Simulation summary

r2SCAN meta-GGA predicts that orthorhombic LaMgH5 in Cmcm has an atomic volume of 9.9 Å^3/atom. r2SCAN meta-GGA predicts that cubic MgHfPd2 in Fm-3m has a compression modulus of 140 GPa.